First-principles data

## monoclinic ordered La$_2$Br$_{2.5}$Cl$_{0.5}$ [C2/m], point defect $\mathrm{V_{Br}}$ (q = 0) (site 2 of 3), 30-atom supercell, referenced to the pure elements
PET-MAD-S 1.6 (machine-learned potential) results
defect formation energy: 4.27 eV

## (100)-oriented tetragonal ScRu$_2$Ga$_2$ surface [P4/mbm], slab thickness = 7.0 Å
DFT (r2SCAN) results
work function: 4.49 eV

## RhNiCuZn [F-43m], (110) surface, 6.1 Å film
DFT (r2SCAN) results
average DOS within approximately ±0.2 eV of the Fermi level: 0.784 states/eV per atom
spin polarisation near the Fermi level: -55.81 %
maximum local spin moment: 0.697 Bohr magnetons

## Ag2N2C2SO [Pm]
SevenNet-l3i5+D3(BJ) (machine-learned potential) results
Hill shear modulus: 5.92 GPa
E$_{VRH}$: 15.79 GPa
highest Gamma-point phonon wavenumber of the calculated cell: 2194 cm^-1
isotropic Poisson ratio (VRH): 0.334

## (110)-oriented tetragonal Fe$_2$PtPdNi$_2$ surface [P4/mmm], slab thickness = 11.1 Å
HISS results
average DOS within approximately ±0.2 eV of the Fermi level: 0.222 states/eV per atom

## trigonal CaZnIn [P31m], point defect $\mathrm{V_{In}}$ (q = 0) (next to 6 Ca and 3 Zn), periodic cell with 27 atoms
OFR2 results
average DOS within approximately ±0.4 eV of the Fermi level: 0.538 states/eV per atom

## Ta2AlC MAX phase [P63/mmc], Be substituting for Al, 25% Be
DFT (r2SCAN) results
lattice parameter a: 3.088 angstrom
c: 13.54 angstrom
mean distance between the dopant and its 12 nearest neighbours: 2.834 angstrom
lattice volume change on a per-atom basis: -2.029 %

## tetragonal Y$_5$AgIn$_4$ [P4/mmm], point defect $\mathrm{Ge_{In}}$ (14-fold site), site fraction 1/16
r²SCAN+D3(BJ)-ATM results
average DOS within approximately ±0.4 eV of the Fermi level: 0.613 states/eV per atom

## LN-type zinc metatitanate, point defect $\mathrm{Sn_{Ti}}$, site fraction 1/8
r²SCAN+rVV10 results
substitution energy E$_{sub}$: 4.51 eV

## tetragonal Zr$_5$Ti$_4$Ir$_4$ [I4/m]
DFT (r2SCAN) results
lattice parameter a: 10.64 angstrom
c: 4.310 angstrom
density ρ: 9.631 g/cm3
mean NN distance: 2.628 angstrom
separation of the closest pair of atoms: 2.559 angstrom

## hexagonal gallium(II) telluride [P6$_3$/mmc], point defect $\mathrm{S_{Te}}$, site fraction 1/16
PBEsol+D3(BJ) results
remark: doubtful: it includes the strain energy of another functional's geometry
substitution energy E$_{sub}$: -0.67 eV

## ScIr2Co [C2/m]
PET-OMat-S (machine-learned potential) results
C$_{44}$: 126.6 GPa
isotropic Poisson ratio (VRH): 0.314
isotropic aggregate V$_P$: 4.867 km/s
transverse wave speed c$_T$ in a polycrystalline solid: 2.536 km/s
Debye temperature from elastic constants: 346.8 K